Simulation summary

Pd20Te7 in #148, (01-12) face by r2SCAN meta-GGA -> surface energy 0.84 J/m²
orthorhombic calcium zirconate, (121) face by r2SCAN+rVV10 -> surface energy 1.57 J/m²
ordered Hf0.5Ti0.5Ge2 in #38, (001) face by r2SCAN meta-GGA -> surface energy 1.34 J/m²
LiMgPt2Al2 in P-3m1, (10-11) surface by r2SCAN meta-GGA -> surface energy 1.27 J/m²
Ho2MgGe2 in #127, (110) face by r2SCAN meta-GGA -> surface energy 1.45 J/m²
MgZnS2 in I-42d, (110) surface by r2SCAN meta-GGA -> surface energy 0.61 J/m²
Cu16Cd7MnSi8S32 in #8, (11-1) face by r2SCAN meta-GGA -> surface energy 0.60 J/m²
Sr(OH)I in Pnma, (001) surface by r2SCAN meta-GGA -> surface energy 0.22 J/m²
Y2SnSb in #63, (131) face by r2SCAN+rVV10 -> surface energy 1.04 J/m²
Zr2Zn in #139, (100) face by r2SCAN meta-GGA -> surface energy 1.86 J/m²
Ti2TcOs in Fm-3m, (110) surface by r2SCAN+rVV10 -> surface energy 3.23 J/m²
Zr5BBi3 in P63/mcm, (10-10) surface by r2SCAN meta-GGA -> surface energy 0.94 J/m²
Nb2Ni3Ga in #194, (11-20) face by r2SCAN meta-GGA -> surface energy 2.35 J/m²
Ga2GeSe in #122, (110) face by r2SCAN+rVV10 -> surface energy 0.76 J/m²
Na2In2SiS6 in #9, (010) face by r2SCAN meta-GGA -> surface energy 0.37 J/m²
CaPb15Te16 in #229, (310) face by r2SCAN meta-GGA -> surface energy 0.26 J/m²